Computed values

With r2SCAN+rVV10, we obtain for Rb₃TlI₄ (I4/mmm, no. 139) an E_f of -1.46 eV/atom.
Calculations on ordered Ta₀.₇₅Nb₀.₂₅Cr₂ (P3m1, no. 156) with r2SCAN yield an E_f of 0.09 eV/atom.
With r2SCAN, we obtain for Ba₅Pd₃ (C2/m, no. 12) an E_f of -0.44 eV/atom.
Calculations on ordered CaTe₀.₇₅Se₀.₂₅ (Cmmm, no. 65) with r2SCAN+rVV10 yield an E_f of -2.01 eV/atom.
With r2SCAN, we obtain for Na₃CrPu₃S₈ (R3̄m, no. 166) an E_f of -1.72 eV/atom.
With r2SCAN, we obtain for Nb5Ge3 (I4/mcm) an E_f of -0.54 eV/atom.
With r2SCAN+rVV10, we obtain for Tl₃PuBr₂Cl₆ (C2/m, no. 12) an E_f of -1.42 eV/atom.
Calculations on Pr2Cu2O2TeSe (P4mm) with r2SCAN yield an E_f of -2.04 eV/atom.